Compound; Symmetry; Case; Method; Remark; Result
FeS; P6₃/mmc, no. 194; -; MS-PBEl; doubtful; avg. Fermi velocity v_F 2.484 10⁵ m/s
Sc₂OsPd; P4/mmm, no. 123; -; HSEsol; doubtful; avg. Fermi velocity v_F 5.931 10⁵ m/s
Ni₃Ga; I4/mmm, no. 139; -1.5% uniaxial deformation along [110]; PBEsol; -; "avg. Fermi velocity v_F 1.894 10⁵ m/s; strain energy per atom 1.458 meV atom⁻¹; uniaxial stress (+ tensile, − compressive) -2.489 GPa"
LiCu₃; Pm3̄m, no. 221; lattice parameters set to AuCu₃ values; HSE06; doubtful; avg. Fermi velocity v_F 10.36 10⁵ m/s
RuSi; Fm3̄m, no. 225; -; HSE06; doubtful; avg. Fermi velocity v_F 4.335 10⁵ m/s
CdGa3; Cmmm; +2% uniaxial strain along [010], other dimensions held; BEEF-vdW; doubtful; "avg. Fermi velocity v_F 10.80 10⁵ m/s; strain energy per atom 1.167 meV atom⁻¹"
Re₃Si; Fm3̄m, no. 225; lattice parameters set to Ti₃Si values; r2SCAN; doubtful; avg. Fermi velocity v_F 3.665 10⁵ m/s
L12 TiPt₃; Pm3̄m, no. 221; -0.5% uniaxial deformation along [001]; rMS-RPBEl; -; "avg. Fermi velocity v_F 2.875 10⁵ m/s; strain energy per atom 0.257 meV atom⁻¹; uniaxial stress (+ tensile, − compressive) -1.179 GPa"